Calculated properties

We ran optB88-vdW//rev-vdW-DF2 on further Zn atom added to Ru(0001) with an existing Zn coverage of 15.7 atoms nm⁻² (lateral cell area: 1.02 nm²) (remark: the same calculation in rev-vdW-DF2 missed its lab check on clean surfaces) and found that its adsorption energy (negative if bound) is -0.53 eV and its change in adsorption energy from the clean surface (positive if weaker) is 1.06 eV.

We ran r2SCAN meta-GGA on interstitial gold (Au_{i}) diffusion in sinoite (Si2N2O) (path: the lowest for long-range travel along one line, charge -1) (remark: not checked against measurements) and found that its migration barrier is 0.59 eV.

We ran r²SCAN+rVV10//rev-vdW-DF2 on the reaction TiCpCl3* + Si* → TiCpCl2* + SiCl* on Si-terminated C54-TiSi2(111) precovered with 8.8 Si per nm² (lateral cell area: 1.82 nm²) (remark: the same calculation in rev-vdW-DF2 missed its lab check on clean surfaces' barriers; the saddle has no imaginary mode on a rigid slab; the surface itself rearranges; the search may have missed a lower arrangement of the layer; the clean surface's cell may differ in width; the clean surface's value is doubtful) and found that its energy of the transition state less that on the clean surface, both relative to the gas is 0.55 eV.

We ran LC-ωPBE-D3(BJ)/SMD//B3LYP-D4 on the aqueous cleavage of the Si-O bond of Si(OH)2F-OSi(OH)3 (a cluster model of SiO2) by H3PO4 with H3O⁺ (3 further explicit waters, etchant at 1 mol/L, its parts already together, associative path) (remark: this method missed its lab check) and found that its Gibbs energy of the reactant complex relative to the separated reactants (25 °C) is 10.9 kJ/mol, its Gibbs energy of the first transition state relative to the separated reactants (Si-O forms, 25 °C) is 53.8 kJ/mol, its Gibbs energy of the first intermediate relative to the separated reactants (adduct, 25 °C) is 35.4 kJ/mol, its Gibbs energy of the second transition state relative to the separated reactants (H transfer, 25 °C) is 60.1 kJ/mol, its Gibbs energy of the second intermediate relative to the separated reactants (adduct, 25 °C) is 53.6 kJ/mol and its Gibbs energy of the third transition state relative to the separated reactants (Si-O breaks, 25 °C) is 55.7 kJ/mol.

When ZrO2:(Sc,Mo) in the polar Pca2₁ phase, on 12.5% and 6.25% of cation sites respectively (unstressed, one Zr26Sc4Mo2O64 special quasi-random structure, single-domain, long axis labelled 1, positive 3 along the polarization relative to the fluorite parent phase) is calculated with GGA-PBEsol (remark: not checked against measurements), the elastic constant C44 is 75 GPa, the elastic constant C55 is 68 GPa and the elastic constant C66 is 103 GPa.

We ran harmonic transition-state theory on optB88-vdW//rev-vdW-DF2 on the reaction Hhfac* → hfac* + H* on Al/Cu-terminated η2-CuAl(001) (axes b < c < a) (Hhfac: hexafluoroacetylacetone (enol), hfac: hexafluoroacetylacetonate) (remark: the same calculation in rev-vdW-DF2 missed its lab check on barriers; the surface itself rearranges) and found that its log10 of the forward rate constant in s⁻¹ (200 °C) is 8.1, its log10 of the forward rate constant in s⁻¹ (300 °C) is 9.0, its log10 of the forward rate constant in s⁻¹ (400 °C) is 9.6, its log10 of the backward rate constant in s⁻¹ (300 °C, per site at unit coverages) is 3.2 and its log10 of the reaction probability per collision from the gas (300 °C) is 0.0.

When a Zn atom (bonded to 4 O; 3.66 Å from the defect) at an O vacancy holding one H (charge -1; as H on metal; the missing O was bonded to 3 In and 1 Zn; nearest metals In at 2.1 Å, In at 2.1 Å, Zn at 2.2 Å, In at 2.6 Å and Zn at 3.7 Å) in amorphous multicomponent oxide with In, Ga and Zn cations in a mole ratio of 10:1:1 is calculated with LAK on r²SCAN geometries (remark: such values missed their lab check; a learned potential made the glass; it may ionize in a larger cell; metals trap two of the electrons, and in HSE06 such forms are almost never as stable as charge +1), the quadrupole coupling C_Q of ⁶⁷Zn is 21.4 MHz.

We ran DLPNO-CCSD(T)/CBS//B3LYP-D4 plus ωB97M-V/SMD solvation on the cleavage of the Si–N bond of the silicon nitride cluster model Si(OH)3-NH2 by HF in aqueous solution (no additional explicit waters, 1 M etchant, associative pathway) (remark: this method missed its lab check; ωB97M-V's Si-N barriers are far below those from measured etch rates) and found that its Gibbs energy barrier at 25 °C (largest rise from the reactants or any minimum reached first) is 25.6 kJ/mol and its log10 of the Eyring rate per bond in s⁻¹ (25 °C, 1 mol/L of etchant) is 8.3.

When an ordered monolayer of the sulfonic acid C12H26O3S (R-SO3H → RSO3* + H*, R = dodecyl, H* on a surface anion) on bare (001)-oriented monoclinic ZrO2 surface is calculated with rev-vdW-DF2 (remark: this kind of calculation missed its lab check; at one density or more, includes a rearrangement of the surface), the packing density with the lowest energy per molecule (out of 2.48 and 3.73) is 3.73 molecules/nm².

We ran DLPNO-CCSD(T)/CBS//B3LYP-D4 plus ωB97M-V/SMD solvation on the aqueous cleavage of the Si-N bond of SiCl(OH)2-NHSiH3 (a cluster model of nitride with leftover Cl) by two HF (3 further explicit waters, etchant at 1 mol/L, its parts already together, associative path) (remark: this method missed its lab check) and found that its Gibbs energy of the product complex relative to the separated reactants (25 °C) is -74.1 kJ/mol.

We ran r²SCAN ΔSCF on a hydroxyl's O at interstitial H (charge -1; with two electrons trapped on metals) in amorphous InGaZnO4 of low density (4.75 g/cm³) (remark: a learned potential made the glass; without the cell's charged background, about 0.2 eV higher per unit of positive charge; some sites may ionize in a larger cell; some sites aren't minima in HSE06; some sites include a lasting rearrangement of the glass; most sites are probably less stable than at charge +1) and found that its core-level O 1s binding-energy shift (relative to its element's mean in the defect-free film, mean over the 7 sites where it's bonded to 1 In and 1 Zn) is 0.64 eV and its core-level O 1s binding-energy shift (relative to its element's mean in the defect-free film, mean over the 4 sites where it's bonded to 1 In and 2 Zn) is 1.56 eV.

When a single oxygen vacancy near the interface between (100)-oriented orthorhombic Hf0.5Zr0.5O2 and the amorphous Al2O3 beneath it (5.9 Å into the orthorhombic Hf0.5Zr0.5O2 from interface 1, total charge 0, reaction: among the atoms of the O vacancy + H2, a step that breaks Zr-H and Hf-H and forms Hf-H) is calculated with r2SCAN meta-GGA (remark: one path at one site in one model; not checked against measurements), the energy of the final state relative to the neutral site alone and H2 in the gas is -1.19 eV.

When the reaction Al(CH3)2Cl* → Al(CH3)2* + Cl* on Al-terminated RuAl(100) precovered with 1.9 dmbd per nm² (1.61 nm² cell, dmbd: 2,3-dimethylbutadiene) is calculated with r²SCAN+rVV10//rev-vdW-DF2 (remark: the same calculation in rev-vdW-DF2 missed its lab check on clean surfaces' barriers; the barrier may be too high, as the path starts above the reactants' lowest state; the saddle has no imaginary mode on a rigid slab), the activation barrier from the adsorbed reactant is 0.91 eV and the energy of the transition state relative to the gas-phase reactant is -0.90 eV.

When the elementary step IrF* → Ir* + F* on Ir(111) in the presence of 16.5 preadsorbed Si* per nm² (lateral cell area: 1.03 nm²) is calculated with rev-vdW-DF2 (remark: the layer has a lower arrangement that the search missed; the surface itself rearranges; counts from the reactant's rearranged layer; the top may be too high, as its layer is in a higher form than the reactant's; the layer is metastable), the magnitude of the transition state's imaginary frequency (rigid slab) is 56 cm-1.

When an In atom (bonded to 5 O; to 6 O without the defect; 2.43 Å from the defect) at an O vacancy holding two H (charge 0; as two H on metals; the missing O was bonded to 2 In and 1 Zn; nearest metals Zn at 1.9 Å, In at 2.2 Å, In at 2.4 Å, Zn at 3.2 Å and In at 3.4 Å) in amorphous indium zinc oxide with an atomic In:Zn ratio of 5:1 is calculated with r2SCAN meta-GGA (remark: such values missed their lab check, which had only other elements; a learned potential made the glass; the structure isn't a minimum in HSE06), the quadrupole coupling C_Q of ¹¹⁵In is -298 MHz and the field-gradient asymmetry η is 0.56.

We ran PBEsol on HSE06 geometries on Hf on La's site next to a vacancy of O in hexagonal La2O3 [P-3m1] (charge -3, spin 1, on the O site with 4 La at a mean 2.39 Å, about Cs symmetry, nucleus: La with 7 O at 2.36 to 2.79 Å, 3.69 Å from the atom with the most spin) (remark: the ground state is unsure) and found that its net spin on the atom (in its Voronoi cell) is 0.140 electrons.

When a Si dangling bond (backed by three O) with added S near the interface of SiO2 on Si0.75Ge0.25(110) strained to Si (4.3 Å into the amorphous SiO2 from interface 2) is calculated with HISS (remark: one site in one model; the site was built around H, so may be tight; a lower structure may be missing; not checked against measurements), the binding energy (positive if bound) relative to a free S atom (charge 0 before and after) is 3.55 eV, the binding energy (positive if bound) relative to a free S atom (charge -1 before and after) is 5.01 eV, the binding energy (positive if bound) relative to a free S atom (Fermi level at the VBM of Si0.75Ge0.25) is 2.77 eV, the binding energy (positive if bound) relative to a free S atom (Fermi level at mid-gap of Si0.75Ge0.25) is 3.34 eV and the binding energy (positive if bound) relative to a free S atom (Fermi level at the CBM of Si0.75Ge0.25) is 4.06 eV.

When a bilayer of GaSe-type Ga2SSe (S-Ga-Ga-Se from the bottom) in AbbA BccB stacking (registry given bottom first, anions in caps) is calculated with optB86b-vdW (remark: not checked against measurements), the electrostatic potential step (vacuum above minus below) is 476.2 mV, the interlayer shear mode of rigid layers is 14.9 cm-1 and the interlayer breathing mode of rigid layers is 27.0 cm-1.

We ran RPBE on r²SCAN geometries on Y migration by the vacancy mechanism in ZrB2 [P6/mmm] (on Zr's site, paired with a vacancy of Zr) (remark: the same calculation in r2SCAN missed its lab check; may not be converged with the cell's size) and found that its activation energy of diffusion at a fixed vacancy concentration is 5.95 eV.

When Al(CH3)2* + RhCl(CO)2* → Al(CH3)2Cl* + Rh(CO)2* on Rh(111) is calculated with harmonic transition-state theory on rev-vdW-DF2 (remark: this method missed its lab check on barriers; a ligand is bound by another atom than usual), the log10 of the backward rate constant in s⁻¹ (300 °C, per site at unit coverages) is 10.8.

We ran r²SCAN + T-matrix and Boltzmann transport on Ta on Al's site in alpha-Al2O3 [R-3c] (neutral, 2 unpaired electrons, 1e20 defects/cm³, averaged over directions) (remark: this method missed its lab check; leaves out scattering by the defect's spin or reorientation; may not be converged in the phonon mesh) and found that its lattice thermal conductivity at 200 K is 35.2 W/(m K), its lattice thermal conductivity at 400 K is 18.8 W/(m K) and its lattice thermal conductivity at 600 K is 13.4 W/(m K).

We ran ωB97M-V/SMD//B3LYP-D4 on the GeH2(GeH3)-H germanium model cluster with its Ge-H bond oxidized by H2O2 + NH3 in aqueous solution (3 more explicit waters, c(etchant) = 1 mol/L, etchant preassembled, oxidation in one step) (remark: this method missed its lab check; probably too high, as this functional overestimates saddles with a long O-O bond) and found that its electronic energy of the transition state relative to the separated reactants (Ge-O forms, H-O forms, Ge-H breaks, O-O breaks and H transfer) is 112.3 kJ/mol.

We ran RPBE-D3//r²SCAN+rVV10 on CH4 adsorbed on Ge(111), with one Cl on each top Ge atom (coverage 0.80 per nm², intact) (remark: not checked against measurements) and found that its adsorption energy (negative if bound) is -0.11 eV.

We ran HSE06 hybrid DFT on Os_{Mg} in rock-salt MgO (μ_tot(q = 0) = 0 μB, μ_tot(q = -1) = 1 μB) and found that its mass-weighted displacement ΔQ between the charge states (0/-1) is 2.09 amu^½ Å and its largest displacement of an atom between the charge states (0/-1) is 0.26 Å.